Computed values

1. Zn2Cd4STe5 [P1], Ga on the Zn site (Ga_Zn) (site 1 of 2), 1-in-6 replacement: r²SCAN+SOC (remark: doubtful: it includes the strain energy of another functional's geometry) ΔE_sub 1.17 eV
2. (010) Mo2AsS2 surface [P2_1/m], t_film = 7.9 Å: PBEsol calculated bandgap 0.00 eV
3. ordered Hg0.25Cd0.75S [Amm2]: WC Hill-averaged shear modulus GH 16.75 GPa, E_Hill 46.61 GPa, Poisson's ratio (Voigt–Reuss–Hill average) 0.391, polycrystalline longitudinal sound velocity 4.084 km/s, vt (polycrystal) 1.728 km/s, Debye temperature from elastic constants 199.9 K
4. (11-20) SnPb2S2Se surface [P-3m1], t_film = 8.4 Å: BEEF-vdW (remark: doubtful: it includes the strain energy of another functional's geometry) E_surf 0.24 J/m^2
5. GaInCo4Y4 [C2]: r2SCAN density of states N(E) averaged over approximately EF ± 0.4 eV 0.810 states/eV per atom, degree of spin polarisation around EF -26.28 %, Hill-averaged shear modulus GH 35.45 GPa, E_Hill 92.68 GPa, largest single-site spin moment (m_max) 1.011 Bohr magnetons, mixing energy relative to Y2Co2Ga and Y2Co2In in the C2/c structure 6.082 meV per atom
6. Pd6Y2P3 [P31m], neutral antisite Y on the Pd sublattice (Y_Pd) (3-fold site), 33-atom simulation cell, with respect to the elemental phases: LDA (remark: doubtful: it includes the strain energy of another functional's geometry) ΔEf -0.33 eV
7. ZnNiPt2 [P4/mmm], Co on the Ni site (Co_Ni), 1-in-8 replacement: r²SCAN+rVV10 (remark: doubtful: it includes the strain energy of another functional's geometry) ΔE_sub -0.67 eV
8. AlAgLa4 [P4/mmm]: MACE-MPA-0 (machine-learned potential) ΔHf -0.19 eV per atom